Crystal, Symmetry, Functional, Calculated VBM-to-CBM gap of the insulating spin channel [eV]
Ag3AmS3, R-3, r2SCAN, 1.63
Pu2Br4F, R-3m, r2SCAN+rVV10, 5.12
La7ReBr12, R-3, r2SCAN+rVV10, 0.46
Sr2YZrO6, P21/c, r2SCAN, 5.42
Sr6Ca2CoFe7O24, Cmm2, r2SCAN+U, 0.75
SrCuF6, R-3m, r2SCAN, 1.34
(O2)Zn2F6, P2/c, r2SCAN+rVV10, 1.67
YAg3Ni4O12, Im-3, r2SCAN+U, 1.71
RbVTe2, C2/c, r2SCAN+rVV10, 1.58
Ba4GdMn3O12, R-3m, r2SCAN+U, 3.10
Rb3Li2MgF9, P-3m1, r2SCAN, 9.14
CsCdMn2Br8, P-3, r2SCAN+U+rVV10, 4.00
Cs2HgNp3S8, R3m, r2SCAN+rVV10, 1.87
K4MnNp3S8, R-3m, r2SCAN+rVV10, 2.45
CeCm2O6, P-3m1, r2SCAN, 2.57
Cr3(PO4)4, Cccm, r2SCAN+U+rVV10, 3.47